Simulation summary

Task: estimate the DFT-PBEsol result for Hf4GaSn (No. 124) (superlattice, 1/1 stacking) (remark: doubtful: two programs disagree under PBEsol).
Answer: k at 589 nm 2.030

Task: estimate the DFT-PBEsol result for Lu2BiO2 (No. 139).
Answer: k at 589 nm 0.252, index of refraction n for 193 nm light 1.349 and k at 193 nm 1.510

Task: estimate the DFT-PBEsol result for cubic Laves phase NbCr2 (remark: doubtful: two programs disagree under PBEsol).
Answer: k at 589 nm 4.822

Task: estimate the DFT-r2SCAN result for TaNb2WGa2 (No. 99) (superlattice, 1/1 stacking) (remark: doubtful: two programs disagree under PBEsol).
Answer: k at 589 nm 3.074

Q: What does DFT-PBEsol give for Ni4Si (Cmmm) (remark: doubtful: two programs disagree under PBEsol)?
A: The k at 589 nm is 3.385.

Task: estimate the DFT-PBEsol result for TaWCo8Cu2 (No. 115) (superlattice, 1/1 stacking) (remark: doubtful: two programs disagree under PBEsol).
Answer: k at 589 nm 3.952 and k at 193 nm 2.462

Q: What does DFT-r2SCAN give for ordered Ba0.5Sr0.5CdBiH (No. 99) (superlattice, 1/1 stacking) (remark: doubtful)?
A: The k at 589 nm is 1.254.